Simulation summary

Calculations on orthorhombic Mn₂Co₃RuSn₂ [Fmmm] with AM05 (remark: doubtful: it includes the strain energy of another functional's geometry) yield an energy of mixing from MnCo2Sn and MnRu2Sn in the P4/mmm structure of 35.84 meV/atom.